At the DFT (PBEsol) level, In4NP2As in Pm shows an elastic Debye temperature of 276.9 K.
According to HSE12, the Ag-Cu-In compound AgCu2In5 in Cm (-0.8% (001) biaxial strain) has an energy relative to the unstrained cell of 0.874 meV/atom and a mean in-plane stress, positive in tension of -0.846 GPa.
At the vdW-DF level, the Ru-Co-Ni compound Ru4CoNi3 in Imm2 shows a net magnetic moment of 0.13 μB/atom.
At the EAM (force field) level, the Ti-Ag-Al compound Ti4AgAl5 in P4/mmm (remark: without LO-TO splitting) shows a highest zone-center phonon frequency of 285 cm-1.